We ran N12 on SrZrTeO6 (P312) and found that its static dielectric constant is 12.

When rhombohedral Al1 La1 O6 Sc1 Y1 (R3) is calculated with PBEsol, the static dielectric constant is 25.

We ran PBEsol on cubic P1 Rh1 Th1 (F-43m) (remark: doubtful) and found that its static dielectric constant is 27.

In the lab, unstrained Ba2 Nb1 O6 Sc1 (phase not stated) shows a static permittivity of 35.7 (ceramic, microwave). When orthorhombic Ba2 Nb1 O6 Sc1 (Amm2) (under biaxial strain of -3% in the (010) plane) is calculated with PBEsol (remark: doubtful), the static dielectric constant is 34.

When monoclinic Ba2 Bi1 O6 Sb1 (C2/m) is calculated with PBEsol, the static dielectric constant is 29.

Measurements on unstrained BaB2O4 (β, R3c) find a static permittivity of 8.1 (single crystal, along c, unclamped (constant stress)). When β-BaB2O4 (-2% strain applied along the [0001] axis) is calculated with r²SCAN, the static dielectric constant is 7.

Experimentally, KBr (Fm-3m) has a static permittivity of 4.9 (B1, 10^2 to 10^10 Hz). When rock-salt KBr is calculated with PBEsol, the static dielectric constant is 5.

When trigonal Al1 Ga1 N3 Sc1 (P3m1) (+3.6% shear deformation between [0001] and [11-20]) is calculated with PBEsol, the static dielectric constant is 42.

We ran PBEsol on hexagonal Al1 C1 O1 Y1 (P63mc) and found that its static dielectric constant is 19.

We ran PBEsol on rhombohedral Li6 O6 U1 (R-3m) (+2% strain applied along the [1-100] axis) and found that its static dielectric constant is 7.

When rhombohedral As1 Cl1 Sr2 (R-3m) is calculated with PBEsol (remark: doubtful), the static dielectric constant is 15.

When orthorhombic ordered Hf0.25Zr0.5Ti0.25O2 (C222) is calculated with PBEsol, the static dielectric constant is 22.

When triclinic Al1 Ga1 Mg1 Se3 Te1 (P1) is calculated with PBEsol, the static dielectric constant is 10.

Measurements on unstrained CaMoO4 (scheelite, I41/a) find a static permittivity of 9.5 (ceramic, microwave, 2% Mo excess, sintered at 1000 C). We ran PBEsol on powellite (CaMoO4) (under biaxial strain of -2% in the (001) plane) and found that its static dielectric constant is 12.

We ran PBEsol on Al5P2As2Sb (C2) and found that its static dielectric constant is 12.

We ran r²SCAN on cubic Cs2 F6 Si1 (Fm-3m) (constrained to the Cs2GeF6 lattice) and found that its static dielectric constant is 5.

We ran LDA on tetragonal Cs1 Hg1 Li1 Te2 (I-4m2) (remark: doubtful) and found that its static dielectric constant is 13.

When rhombohedral O1 Si1 Y1 (R-3m) is calculated with PBEsol (remark: doubtful), the static dielectric constant is 19.

We ran PBEsol on monoclinic Mg1 O4 Sr1 (C2) and found that its static dielectric constant is 9.

We ran PBEsol on orthorhombic Ga1 O4 Ta1 (Immm) and found that its static dielectric constant is 43.

We ran PBEsol on monoclinic Mg1 O6 V2 (C2/m) and found that its static dielectric constant is 12.

We ran PBEsol on monoclinic ordered Mg0.25Zn0.75O (Pm) (+1.5% strain applied along the [001] axis) (remark: doubtful) and found that its static dielectric constant is 9.

When RbTlSc2Te4 (P-6m2) is calculated with GAM (remark: doubtful), the static dielectric constant is 28.

When rhombohedral K1 Li1 P1 Tl1 (R3m) is calculated with PBEsol (remark: doubtful), the static dielectric constant is 15.

When cubic Ba1 Na1 Nb1 O6 Sn1 (F-43m) is calculated with PBEsol, the static dielectric constant is 46.

We ran PBEsol on tetragonal C1 Cd1 N2 (I-42d) and found that its static dielectric constant is 7.

We ran PBEsol on orthorhombic Nb1 O6 Pb2 Sc1 (Amm2) and found that its static dielectric constant is 48.

We ran PBEsol on rhombohedral Cd1 Ga1 In1 O4 (R3m) (constrained to the InGaZnO4 lattice) (remark: doubtful) and found that its static dielectric constant is 10.

When Ag2Li2TiS4 (I-42m) is calculated with PBEsol, the static dielectric constant is 8.

We ran PBEsol on trigonal Ba3 S1 Se2 (P-3m1) and found that its static dielectric constant is 14.

When tetragonal O5 Rb4 W1 (I4) is calculated with PBEsol, the static dielectric constant is 8.

When Cs2GeF6 (Fm-3m) is calculated with PBEsol, the static dielectric constant is 6.